1. Mg₂MoNbO₆ [R3, rhombohedral]: r2SCAN+U E_form -2.77 eV atom⁻¹